Simulation summary

CaZnC2O6 (R-3), Ga substituting for C, 1 in 8; DFT (r2SCAN); length of lattice vector a 4.853 Å; c 16.05 Å; mean dopant-site bond length (CN = 3) 1.809 Å; change in average atomic volume 1.938 %